DFT results

P at the symmetric [1-100] tilt grain boundary with (11-22) boundary plane in hcp Ru, area per solute atom of 0.95 nm² / PBEsol (remark: only its sign in r2SCAN was checked against measurements) / Rice-Wang embrittlement energy per solute atom, signed negative for embrittlers and positive for cohesion enhancers, solute not redistributed after cleavage: -2.15 eV
cyclo[CH2CH2CH2CH2CH2CH]* → cyclo[CH2CH2CH2CH2CHCH]* + H* on Ir(111) / harmonic transition-state theory on rev-vdW-DF2 (remark: this method missed its lab check on barriers) / base-10 logarithm of the forward reaction rate constant in s⁻¹ at 200 °C: 7.8 / base-10 logarithm of the forward reaction rate constant in s⁻¹ at 300 °C: 8.8 / base-10 logarithm of the forward reaction rate constant in s⁻¹ at 400 °C: 9.6 / log10(k_rev/s⁻¹) at 300 °C, per site at unit coverages: 6.6
diamond-structure Ge (Fd-3m) in which In replaces 1.56% of the atoms (N_In = 6.8×10²⁰ cm⁻³), periodically repeated neutral dopants, lattice constants fixed at the undoped r2SCAN values, no SOC, L-point conduction band edge / TASK on r²SCAN geometries (remark: the same calculation in HSE06 missed its lab check; the band edge that is followed isn't the host's outermost in this method) / computed change in Eg with doping (host-like valence edge to host-like conduction edge): -0.077 eV
hydroxylated monoclinic ZrO2(-111), with 4.5 bridging OH per nm², tetrakis(dimethylamido)zirconium adsorbed on a full inhibitor layer of bis(dimethylamino)dimethylsilane (bound by SiMe2(NMe2)2 + H* → SiC4H12N* + C2H7N; 2.3 per nm²), 1.33 nm² cell / r²SCAN+rVV10 (remark: not checked against measurements; the reference layer relaxed to a lower form) / adsorption energy of the intact molecule, negative when bound: -0.62 eV
aqueous SiH(GeH3)(SiH3)-GeH3 + HF reaction (Si–Ge cleavage, SiGe cluster model), associative pathway, 3 additional explicit waters, etchant concentration 1 mol/L / r²SCAN-D4/SMD//B3LYP-D4 (remark: this method missed its lab check; the change with temperature is unreliable; ωB97M-V's barriers for Ge and SiGe are far above those from measured etch rates) / per-bond log10 TST rate (rate in s⁻¹) for 1 M etchant at T = 80 °C: -4.3
amorphous phase of In-Ga-Zn-O with 2:1:1 cation stoichiometry, Ga atom (bonded to 4 O; 3.75 Å from the defect) at an O vacancy (charge +2; the missing O was bonded to 3 In and 1 Zn; nearest metals In at 2.2 Å, In at 2.2 Å, In at 2.4 Å, Zn at 2.9 Å and In at 3.6 Å) / HSE06 on r²SCAN geometries (remark: such values missed their lab check; a learned potential made the glass; includes a lasting rearrangement of the glass) / gallium-71 quadrupolar coupling C_Q: -9.2 MHz
phosphosilicate glass with one P to eight Si (modelled as Si32P4O74), reaction P=O + H2O → P(OH)-OH of one molecule with one P=O bond, at one 1.45 Å bond picked as typical, with the attacked P bonded to O at 1.45, O at 1.57, O at 1.57 and O at 1.58 Å, and the double bond's O to 1 P / r²SCAN on r²SCAN+rVV10 geometries (remark: the same calculation in r2SCAN+rVV10 missed its lab check on reaction energies; the glass is a bond-switching model) / product-state energy with the free molecule plus empty glass as the zero of energy (negative = more stable): 0.53 eV
low-density amorphous InGaZnO4 (5.24 g/cm³), O atom (neighbours In at 2.13 Å (which has 5 O), In at 2.16 Å (5 O), In at 2.17 Å (4 O), In at 2.23 Å (6 O); 3.47 Å from the defect) at an O vacancy (charge +1; the missing O was bonded to 1 In and 2 Zn; nearest metals Zn at 2.0 Å, In at 2.2 Å, Zn at 2.9 Å, Ga at 3.1 Å and Ga at 3.3 Å) / r²SCAN (remark: not checked against measurements; a learned potential made the glass; it may ionize in a larger cell; this form is never the stable one in HSE06) / isotropic component of the ¹⁷O hyperfine tensor: -91.0 MHz / ¹⁷O hyperfine coupling Axx (smallest-magnitude principal value): -86.0 MHz / principal ¹⁷O hyperfine coupling constant of intermediate magnitude: -87.0 MHz / largest-magnitude principal value of the ¹⁷O hyperfine tensor: -100 MHz
h-boron nitride, palladium atom occupying a boron lattice site / HSE06 / E_ZPL (hole capture, initial charge -1): 2.90 eV / E_rel (h⁺ capture at q = -1): 0.46 eV / average phonon energy for hole capture in charge state -1: 108 meV / lower bound on the HR factor for hole capture at charge -1: 4.3 / classical barrier ΔEb for non-radiative hole capture in the -1 charge state: 3.21 eV / peak photon energy emitted if hole capture by the -1 charge state is radiative: 2.44 eV
Ni_Si substitutional defect at the Σ5 (310)[001] symmetric tilt GB in NiSi2 (fluorite), interface area per antisite atom A = 0.92 nm² / RPBE (remark: not checked against measurements; the fracture surfaces are metastable; the cut leaves faces that lie above the crystal's plain ones) / change in interfacial cohesion per antisite atom from the Rice-Wang thermodynamic model (negative = embrittling), antisite atom relaxed to its most stable site on either fracture surface: -0.06 eV
polar o-ZrO2 with 6.25% of the cations replaced by Y and 1.56% of the O sites left vacant as compensation, (111) layer under equibiaxial strain of -1%, one Zr30Y2O63 special quasi-random cell, domain-wall-free switching with interchange of spacer and polar sublayers / r²SCAN (remark: the same calculation in r2SCAN+rVV10 missed its lab check; real films switch at far lower fields) / forward intrinsic coercive field (maximum-slope estimate from the switching path): 6.8 MV/cm / theoretical intrinsic coercivity from the steepest slope of the polarization-reversal path, backward: 5.1 MV/cm
trigonal LN, magnesium atom occupying a lithium lattice site, using elemental reference phases for the atomic chemical potentials / HSE06 (remark: not checked against measurements) / formation energy with the Fermi level at midgap: -1.97 eV / defect charge state q (EF at midgap): 1 e / defect formation energy ΔHD,q (q = +1, EF = EV): -4.58 eV / defect formation energy ΔHD,q (q = 0, EF = EV): 0.14 eV
tantalum–copper interface formed by joining the bcc Ta(110) and fcc Cu(111) surfaces, layer sequence from the bottom, lattice-matched with 10:14 surface cells, maximum strain of 1.6%, close-packed rows rotated 9° from the crystal below, about 25% of atoms randomly exchanged between the two boundary planes, most stable of 3 small samples / PBEsol + Landauer transport (remark: the same calculation in r2SCAN missed its lab check on sharp joins of pure metals; the mixing is imposed, and needn't be stable) / RA: 1.02 fΩ m² / average probability that an electron coming from the lower Ta is reflected: 67.7 % / mean reflection coefficient for electrons arriving from the top Cu layer: 48.9 % / area-normalized Landauer conductance: 0.5696 ×10¹⁵ S/m²
amorphous In-Ga oxide (In:Ga = 2:1), O atom (bonded to 1 In and 2 Ga; 2.93 Å from the defect) at an O vacancy holding one H (charge +1; as H on metal; the missing O was bonded to 1 In and 2 Ga; nearest metals Ga at 2.1 Å, Ga at 2.5 Å, In at 3.1 Å, Ga at 3.2 Å and Ga at 3.6 Å) / HSE06 on r²SCAN geometries (remark: such values missed their lab check; a learned potential made the glass) / ¹⁷O quadrupolar coupling constant C_Q: 7.10 MHz
Si(111) with a full layer of Cl, one on each top Si atom, etch step Cl2(g) → Cl (held as an anion, near the surface but with no covalent bond to it) + Cl (on its neighbour Si and a further Si), with the surface's Si-Si parted (the first reaction of Cl2 near the Si-Si back bond of (*Si)3SiCl), 1.15 nm² surface cell / r²SCAN+rVV10 / Cl-Cl interatomic distance at the saddle point, a bond the reaction breaks: 2.14 Å / lower bound for the TS imaginary mode (magnitude): 115 cm^-1
Al8Mo3 [C2/m], off-center C_Mo, Wyckoff position 2a of Mo, monoclinic cell with β = 101° / r²SCAN + defect scattering theory (remark: not checked against measurements; only the initial slope, as a whole at.% may add far less; another form has nearly the same energy; may not be converged with the cell's size) / Tr(Δρ0)/(3c) (c → 0): 5060 μΩ cm per at.% / a-axis residual resistivity per atomic percent in the dilute limit: 4270 μΩ cm per at.% / dρ_0,b/dc (c → 0): 7700 μΩ cm per at.% / specific residual resistivity along the c axis (dilute limit): 3660 μΩ cm per at.%
V_O near the a-Al2O3/β-Ga2O3(-201) interface, 1.1 Å into the β-Ga2O3 from interface 1, total charge +1, reaction: H in the O vacancy → the vacancy + H on a nearby anion / r²SCAN + transition-state theory with a kT/h prefactor (remark: one path at one site in one model; not checked against measurements) / log10(k_forward [s⁻¹]), ZPE included, at 125 °C: -5.5 / log10(k_forward [s⁻¹]), ZPE included, at 400 °C: 2.2
non-crystalline SiCN hydrogenated to 39 at.% H (cell formula Si36N22C28H54), reaction Si-H + H2 → Si-H + H2 of one molecule with one Si-H bond, one 1.49 Å bond chosen for a low-energy saddle point, first coordination shell 1 H + 2 N + 1 C around the attacked Si and 1 Si around the leaving H / rev-vdW-DF2 on r²SCAN+rVV10 geometries (remark: barely checked against measurements; the glass is a bond-switching model; other bonds change too; probably about 0.2 eV too low, to judge by coupled cluster on molecules) / ETS (vs. free gas + empty glass): 2.23 eV / ΔE‡ relative to the molecule's lowest minimum beside the bond: 2.37 eV
Al(C2H5)F on the Al-terminated (100) surface of RuAl / rev-vdW-DF2 (remark: this method missed its lab check) / E_f (vs. Al(s), CH4(g), HF(g), H2(g)): -0.90 eV
α-cristobalite SiO2(101) surface with 4.9 Si-H groups per nm², reaction HfCl4 → HfCl3* + Cl* (opening one of the surface's Si-O bonds), 1.63 nm² periodic slab, gas held at 10 Pa / transition-state theory on optB88-vdW//r²SCAN+rVV10 (remark: r2SCAN+rVV10 missed its lab check on sticking probabilities; the product can fall back, so it assumes a further step that takes 1 s; with estimated vibrations) / log10 of the net turnover frequency in s⁻¹ at 150 °C, neglecting competing reactions: -21.0 / log10 of the net turnover frequency in s⁻¹ at 250 °C, neglecting competing reactions: -19.6 / log10 of the net turnover frequency in s⁻¹ at 350 °C, neglecting competing reactions: -18.7 / log10 of the net turnover frequency in s⁻¹ at 450 °C, neglecting competing reactions: -18.0
non-crystalline HfO2 carrying 6.7 fluorine atoms per nm² of surface, C atom (bonded to H and 2 C; one of 3 alike) of intact adsorbed pyridine, areal coverage of 0.84 per square nanometer / r²SCAN on r²SCAN+rVV10 geometries (remark: one small patch, and a learned potential made the glass; the surface is metastable, as it has a lower form) / Bader effective charge of carbon in the ground state: -0.02 e / Bader charge on core-ionised C, counting the hole's positive charge: -1.26 e / Bader electron gain ΔN of the adsorbate in response to core ionization (overestimates the transferred charge): 0.12 / highest minus lowest initial-state C 1s core-level shift (CLS) among like atoms: 0.35 eV
oxygen vacancy in a TaN(001)/m-HfO2(001)/TaN(001) electrode stack, in m-HfO2, 4.6 Å from the outermost atomic plane of the electrode at interface 2, coordinated by 3 Hf, 7.5×10¹³ cm⁻² / HSE06 (remark: one site in one model; unstable Bader basins) / defect-to-electrode electron transfer (Bader charge analysis): -0.01
chlorine-passivated silicon (001) surface with 2×1 periodicity, reaction SiH2(g) + Cl* → SiH2Cl* (insertion in a surface bond) at a surface Ge atom next to Ge, 2.36 nm² surface cell / ωB97M-V//r²SCAN+rVV10 (remark: not checked against measurements; a lower path may exist; a structure isn't fully relaxed) / transition state energy with respect to the isolated reactants: -1.61 eV
amorphous Al2O3 with 7.2 OH per nm², reaction Mo(cht)(CO)3 → Mo(cht)(CO)2* + CO (Mo(cht)(CO)3 = tricarbonyl(cycloheptatriene)molybdenum) at a full inhibitor layer of bis(dimethylamino)dimethylsilane (bound by SiMe2(NMe2)2 + H* → SiC4H12N* + C2H7N; 1.8 per nm²), 1.11 nm² cell / HSE06-D3(BJ)//r²SCAN+rVV10 (remark: not checked against measurements; from a constrained structure, not a true saddle; one patch of a glass that a learned potential made; the constraint may raise the top; the slab has a lower form) / TS energy relative to separated reactants: 1.75 eV / barrier height measured from the adsorbed state: 2.47 eV / transition-state energy difference between the inhibited and uninhibited surfaces (inhibited − uninhibited, each at its best site): 1.49 eV
(001) silicon with HfO2 over a nitrogen-containing SiO2 interlayer, Si dangling bond (backed by two Si and one O) (charge -1; at the Si/SiO2 interface at the channel's upper face; nearest its centre are Si at 0.0 Å, O at 1.7 Å and Si at 2.4 Å) in a stack / PBEsol on HSE06 geometries (remark: atoms' shifts narrowly missed their lab check; one small model of the interface) / initial-state O 1s BE shift due to the defect for the atom with the lower of 2 distinct values 4.2 Å from its center: -0.23 eV / initial-state O 1s core-level shift (CLS) in binding energy due to the defect for a single atom at 4.2 Å from its centre (higher in value of 2 inequivalent sites there): -0.16 eV
polar o-HfO2 with 6.25% of the cations replaced by La and 1.56% of the O sites left vacant as compensation, (111)-oriented film at +1% biaxial strain, single Hf30La2O63 special quasirandom structure / r²SCAN (remark: not checked against measurements) / unit-cell dimension a: 5.302 Å / b-axis lattice constant: 5.079 Å / cell length c: 5.125 Å
OH-terminated amorphous Ta2O5 (4.7 OH nm⁻²), Hf atom (in Cl2HHfO; bonded to O and 2 Cl, and to 3 O of the surface) of the adsorbed product of the step O-HfCl3* + H2O → O-HfCl2(OH)* + HCl (earlier: HfCl4 binds at O-H and loses Cl as HCl), areal coverage of 0.79 per square nanometer / r²SCAN+rVV10 (remark: one small patch, and a learned potential made the glass; the surface is metastable, as it has a lower form; the product may have lower forms) / internuclear distance of the hafnium-oxygen bond: 2.00 Å / length of the shortest hafnium–chlorine bond: 2.35 Å / longest Hf-Cl bond distance: 2.47 Å / minimum Hf–O bond distance to the substrate: 2.10 Å / maximum bond length r_max(Hf–O_surf): 2.23 Å / perpendicular height above the outermost heavy atom of the adsorbate-free substrate: 0.0 Å
an O vacancy with added H and OH near the interface of HfO2/SiO2 on Si0.75Ge0.25(001) strained to Si, 0.1 Å into the amorphous SiO2 from interface 1, the upper (001) face of Si0.75Ge0.25 against SiO2 / HSE06 (remark: one site in one model; shallow levels aren't counted; a lower structure may be missing) / charge state stable throughout the band gap of Si0.75Ge0.25: 0.00 e
wurtzite Al0.67Sc0.33N with Y on 4.17% of the cation sites, stress-free, one quasi-random Al30Sc16Y2N48 cell, uniform polarization reversal through the layered hexagonal structure / r²SCAN+rVV10 (remark: not checked against measurements) / polarization switching barrier: 88.9 meV per formula unit / ΔE between final and initial polarization states, E_final − E_initial, with dopants kept on their original sites: 1.3 meV per formula unit
gallium(III) arsenide (GaAs), lanthanum atom occupying a gallium lattice site, uncharged defect, lanthanum relaxed away from the ideal site / HSE06 (remark: from a small supercell, whose images affect the defect strongly; rough, as an atom is too loosely held to be harmonic) / La–As bond-stretching force constant k (3 closest As among the neighbours of La and of its original site): 7.9 eV/Å² / La–As stretching force constant for the 4th nearest As among the neighbors of La and of its initial site: 2.1 eV/Å²
bare CoSi2(111), ending in a Si-Co-Si trilayer, Cl atom (bonded to Si and Co of the surface) of reacted ZrCl4 (split into Cl3Zr (on Co and Si) and Cl (on Co and Si)), coverage 0.91 per nm² / r²SCAN ΔSCF on r²SCAN+rVV10 geometries (remark: its lab check passed, but had no case like this; other products may be lower) / Cl 2p3/2 binding energy (referenced to the Fermi level, calibrated to one measured line): 198.82 eV
C2H2* → 2 CH* on Zn-precovered Rh(111) (15.9 Zn/nm²), surface cell area 1.01 nm² / rev-vdW-DF2 (remark: the saddle has no imaginary mode on a rigid slab) / C–C distance at the transition state (breaking bond): 2.57 Å / net Bader charge of the adsorbate at the transition state: -1.36 e / zero-point energy correction to the forward activation energy: -0.10 eV